First-principles data

Al diffusion along the Σ11 (113)[1-10] symmetric tilt grain boundary in bcc Mo was studied in RPBE (remark: the same calculation in r2SCAN missed its lab check), where its relative energy of substitutional Al, referenced to the most stable Al state there equals 0.00 eV, its substitutional aluminum–molybdenum vacancy pair energy relative to the most stable aluminum state there equals 1.19 eV and its E(Al interstitial or interstitialcy) − E(most stable Al state there) equals 0.92 eV.
Al transport along the coincidence interface of Mo(110) with β-Si3N4(0001) (coincidence-site match of 15:2 surface cells, θ = 19.5°, Si3N4 strain 3.6%, 1.5%) was studied in r²SCAN (remark: this method missed its lab check; an idealized interface), where its relative energy of substitutional Al, referenced to the most stable Al state there equals 0.00 eV, its substitutional aluminum–molybdenum vacancy pair energy relative to the most stable aluminum state there equals 0.95 eV and its E(Al interstitial or interstitialcy) − E(most stable Al state there) equals 0.85 eV.